First-principles data

TaRu3AlZn [I4/mmm] by r2SCAN+SOC (remark: doubtful) -> formation energy referenced to the P4/mmm phases of TaRu3Al2 and TaRu3Zn2 11.74 meV/atom